Calculated properties

We ran PBEsol on the band of the Si-O stretch of OH bonded to Si (3 modes per cell) at the reacting site before the step O-H* + SiMe3Cl → O-SiMe3* + HCl on amorphous SiO2 with 4.1 OH per nm² (1.5 nm² cell) (remark: one small patch, and a learned potential made the glass) and found that its mean internuclear distance r of the bonds taking part in the stretch is 1.627 angstrom.